DFT results

Ta2MoPt (P4/mmm) by OFR2 => density of states within about 0.4 eV of the Fermi level 0.798 states/eV per atom
Ca4Zr3TaN8 (R-3m) by DFT (LDA) => density of states within about 0.4 eV of the Fermi level 0.131 states/eV per atom
La2Rh3GaSi4 (P-4m2), Si_i^{0} center, supercell of 30 atoms by r2SCAN+SOC => density of states within about 0.4 eV of the Fermi level 0.433 states/eV per atom
Sr2Pt3NiAl4 (C222), K_Sr center, 1/6 substitution by DFT (r2SCAN) => density of states within about 0.4 eV of the Fermi level 0.472 states/eV per atom
C2SiGe5 (Pm) by DFT (r2SCAN) => density of states within about 0.4 eV of the Fermi level 0.048 states/eV per atom, energy of mixing from CSi3 and CGe3 in the Pmmn structure 2.084 meV/atom
CoCrFeO4 (Imma), O_i^{0} center, supercell of 28 atoms by DFT (r2SCAN) (remark: not the ground state) => density of states within about 0.4 eV of the Fermi level 0.209 states/eV per atom, spin polarisation near the Fermi level -42.61 %, net spin moment of the cell 44 μB, largest spin moment on one atom 3.847 μB
TiNbCo5Al (P4/mmm), Nb_Ti^{0} center, supercell of 32 atoms by SOGGA11 => density of states within about 0.4 eV of the Fermi level 0.679 states/eV per atom, spin polarisation near the Fermi level -11.84 %, net spin moment of the cell 2.047 μB, largest spin moment on one atom 0.312 μB
MgAg3ZnGa (P2_1/m) by DFT (r2SCAN) => density of states within about 0.4 eV of the Fermi level 0.244 states/eV per atom
Mg2Sc2Au2AgZn (P-4m2), V_Mg^{0} center, supercell of 32 atoms by DFT (PBEsol) => density of states within about 0.4 eV of the Fermi level 0.561 states/eV per atom
Rh2PtIn (P4/mmm), V_Pt^{0} center, supercell of 32 atoms by rMS-RPBEl => density of states within about 0.4 eV of the Fermi level 0.882 states/eV per atom
CaIn6Ga (P4/mmm), V_In^{0} center (site 2 of 2), supercell of 32 atoms by DFT (r2SCAN) => density of states within about 0.4 eV of the Fermi level 0.448 states/eV per atom
Hf2Nb16C15 (C2/m), mid pair by HSE12 => density of states within about 0.4 eV of the Fermi level 0.239 states/eV per atom
La2Ir4ZnGe3 (P-4m2), neutral La vacancy, 30-atom cell by DFT (r2SCAN) => density of states within about 0.4 eV of the Fermi level 0.472 states/eV per atom
W3MoC2 (P2/m), neutral C vacancy (site 3 of 4), 36-atom cell by r2SCAN+D3(BJ) => density of states within about 0.4 eV of the Fermi level 0.472 states/eV per atom
Ti8CN3 (P-4m2), B_N center (site 1 of 2), 1/6 substitution by LAK => density of states within about 0.4 eV of the Fermi level 0.534 states/eV per atom
Ba8Sb5Te (I-4), Te_Sb^{0} center (site 1 of 2), supercell of 28 atoms by r2SCAN+SOC (remark: doubtful: the average over energy may be far from the value at the Fermi level itself, and can even change the other way) => density of states within about 0.4 eV of the Fermi level 0.514 states/eV per atom
L12 Pt3Sn, Be_Sn center, 1/8 substitution by DFT (r2SCAN) => density of states within about 0.4 eV of the Fermi level 0.391 states/eV per atom
HfZrTi2N4 (R-3m), O_N center (next to 3 Hf and 3 Ti), x_O = 6.25% by optB88-vdW => density of states within about 0.4 eV of the Fermi level 0.391 states/eV per atom
Nb3In (Pm-3n), Bi substituting for Nb, 1 in 24 by HSE03 => density of states within about 0.4 eV of the Fermi level 0.853 states/eV per atom
AuCu3Zn4 (P4/mmm), V_Au^{0} center, supercell of 32 atoms by DFT (PBEsol) => density of states within about 0.4 eV of the Fermi level 0.263 states/eV per atom
Pt2Sn3 (P6_3/mmc), Sc_Sn center (10-fold site), x_Sc = 16.7% by DFT (PBEsol) => density of states within about 0.4 eV of the Fermi level 0.304 states/eV per atom
Pd11Au4In9 (Cmmm) by hybrid DFT (HSE06) => density of states within about 0.4 eV of the Fermi level 0.286 states/eV per atom
Ta5RhPt4 (P4/mmm), neutral Pt-on-Rh antisite, 40-atom cell by DFT (r2SCAN) => density of states within about 0.4 eV of the Fermi level 0.581 states/eV per atom
paramontroseite VO2 (Pnma), Bi substituting for V, 1 in 8 by r2SCAN+rVV10 => density of states within about 0.4 eV of the Fermi level 0.336 states/eV per atom, spin polarisation near the Fermi level 96.18 %, net spin moment of the cell 6 μB, largest spin moment on one atom 0.977 μB